With HSE06 ΔSCF on r2SCAN+rVV10 geometries, we obtain for a surface Zn atom (bonded to 3 O, and to N of the adsorbate; 1.3 Å below the adsorbate-free surface's top heavy atom) beside intact adsorbed trisilylamine on hydroxyl-terminated wurtzite ZnO(0001) with bridging OH at a surface density of 5.6 nm⁻² (areal coverage of 0.92 per square nanometer) (remark: its lab check passed, but had no case like this; the slab has an unscreened polarization field; the slab's own field lowers the top's lines by roughly 0.2 eV against the substrate's; at best metastable, as a reacted form is lower; a bond of the surface opens) a binding energy offset of the zinc 2p3/2 photoemission peak from the substrate's own peak of 0.46 eV.
Calculations on tungsten substituting for gallium together with added fluorine near the amorphous HfO2/amorphous InGaZnO4 interface (distance from interface 1 into the amorphous InGaZnO4: 1.4 Å) with r²SCAN (remark: one site in one model; includes a wider rearrangement of the stack; not checked against measurements) yield an E_B, positive when bound, relative to interstitial F 5.0 Å deep in amorphous InGaZnO4, E_F = E_VBM of amorphous InGaZnO4 of -0.01 eV, an energy to release F to an interstitial site 5.0 Å into amorphous InGaZnO4, Fermi level at mid-gap of amorphous InGaZnO4 of -0.01 eV and a F dissociation energy to interstitial F 5.0 Å into a-InGaZnO4, E_F at the CBM of a-InGaZnO4 of -0.01 eV.
With r²SCAN, we obtain for the C_i–S_Mo defect pair in Mo (Im-3m) (108-site cell, 3.69 Å separation, no common host neighbours, C with 6 Mo neighbours) a relaxation volume change ΔV_rel on pairing of 0.4 Å3, a largest displacement among the host lattice atoms of 0.39 angstrom, a Bader charge on C of -1.49 e, a shortest C-Mo interatomic distance of 1.94 angstrom, a Bader charge on S of -1.03 e and a shortest S-Mo interatomic distance of 2.52 angstrom.
Calculations on an Y-for-Hf substitution (Y_Hf) in ordered Hf0.5Zr0.5O2 (Cmmm) with HSE yield a displacement of Y from the lattice site in charge state +1 of 0.07 angstrom.